{"compound": "Ta3Cr2HfN6", "space_group": "Pmm2", "method": "MACE-MPA-0 (machine-learned potential)", "lowest optical phonon frequency at Γ (imaginary shown as negative) [cm^-1]": -53.29}